{"compound": "Si0.5Ge0.5(100)-(2×1), initially with one H on each dimer atom, in which 4.9 H per nm² have been swapped for I", "system": "cell area 1.23 nm²", "method": "r2SCAN+rVV10", "remark": "from a provisional projection; one random arrangement of the alloy", "mean ICOHP of the intact back bonds to Ge, Si before the modification (surface Ge bonded to 1 I of the added atoms) [eV]": -5.16, "mean ICOHP of the intact back bonds to Ge, Si after the modification (surface Ge bonded to 1 I of the added atoms) [eV]": -5.06}